DFT-r2SCAN run on Cr3C2 in Pnma, at 300 K finished: median mean free path of heat-carrying phonons = 38 nm, median heat-carrier speed = 4.4 km/s, median heat-carrier lifetime = 7.6 ps
r2SCAN with spin–orbit coupling run on HO8Rb3Se2 in No. 15, free holes (remark: The holes are so heavy that they may hop rather than move in bands, which the calculation assumes) finished: S at carrier concentration 1e+18 cm⁻³ and T = 600 K = 810 μV K⁻¹, S at carrier concentration 1e+19 cm⁻³ and T = 600 K = 611 μV K⁻¹, S at carrier concentration 1e+20 cm⁻³ and T = 600 K = 413 μV K⁻¹, S at carrier concentration 1e+21 cm⁻³ and T = 600 K = 219 μV K⁻¹
DFT-r2SCAN run on BiLuO2 in No. 166 finished: average on-site force constant of Lu = 211 N/m, average on-site force constant of Bi = 80 N/m, average on-site force constant of O = 142 N/m
DFT-r2SCAN run on double perovskite La2NaO6Os finished: highest lattice vibrational frequency = 702 cm^-1, arithmetic mean of the phonon frequencies = 309 cm^-1, Debye temp. (from avg. phonon frequency) = 593 K, maximum phonon gap = 40 cm^-1, zero-point energy correction = 57.5 meV/atom, heat capacity per unit mass at constant volume and 298 K = 0.344 J/(g K)
HSE06 with spin–orbit coupling run on SrO3 in Aea2, electrons finished: S at carrier concentration 1e+18 cm⁻³ and T = 300 K = -512 μV K⁻¹, S at carrier concentration 1e+19 cm⁻³ and T = 300 K = -316 μV K⁻¹, S at carrier concentration 1e+20 cm⁻³ and T = 300 K = -139 μV K⁻¹, S at carrier concentration 1e+21 cm⁻³ and T = 300 K = -36 μV K⁻¹
r2SCAN+U run on SrCo3(PO4)3 in Imma, at 300 K finished: 50% thermal conductivity accumulation frequency = 59 cm^-1, 90% thermal conductivity accumulation frequency = 183 cm^-1
HSE06 with spin–orbit coupling run on As2Cu4Sr in No. 166, electrons as charge carriers finished: (PF/τ)_max (300 K) = 2.4 ×10¹⁰ W/(m K² s), (PF/τ)_max (600 K) = 6.3 ×10¹⁰ W/(m K² s), (PF/τ)_max (900 K) = 11 ×10¹⁰ W/(m K² s)
r2SCAN and HSE06 run on MnGa2S4 in I-4 finished: high-frequency dielectric constant ε∞ = 5.12, lattice contribution to the static dielectric constant = 2.96, refractive index = 2.26, birefringence Δn = 0.013, reflectivity below the band gap = 0.150, electronic dipole polarizability = 21.1 Å³ per formula unit
DFT-HSE06 run on CuAl5Te8 in C2 finished: high-frequency dielectric constant ε∞ = 7.40, refractive index = 2.72, birefringence Δn = 0.015, reflectivity below the band gap = 0.214, electronic dipole polarizability = 68.6 Å³ per formula unit
r2SCAN with spin–orbit coupling run on AlHfIrRu in No. 216, free holes (remark: The undoped crystal's own electrons and holes change the coefficient by 10 μV/K or more up to 10¹⁹ per cm³ at 300 K, up to 10¹⁹ at 600 K and up to 10²⁰ at 900 K, and the second set's often at heavier doping and lower temperature too. Those values, of which some even have their sign reversed, hang on the gap, and on giving electrons and holes the same relaxation time. HSE06 gives these bands a gap of 0.49 eV) finished: S at carrier concentration 1e+18 cm⁻³ and T = 900 K = -18 μV K⁻¹, S at carrier concentration 1e+19 cm⁻³ and T = 900 K = -4 μV K⁻¹, S at carrier concentration 1e+20 cm⁻³ and T = 900 K = 90 μV K⁻¹
DFT-r2SCAN run on AsMg2O7P in No. 8 finished: largest electronic linear electro-optic coefficient r^el = 0.22 pm/V
r2SCAN+U and HSE06 run on CoO6TeZn in No. 163 finished: ωLO,max = 733 cm^-1